Simulation summary

RbKNaBi (space group P63mc, no. 186) by PBEsol => atomic volume 40.6 Å^3/atom